First-principles data

compound, symmetry, theory, result
La2Zn6Sn2Ge, Amm2, r2SCAN, mean distance from Sn to its 5 nearest neighbours 2.706 Å
SnGe2W3O15, Cm, PBEsol, mean distance from Sn to its 5 nearest neighbours 2.085 Å; mean distance from Ge to its 5 nearest neighbours 1.883 Å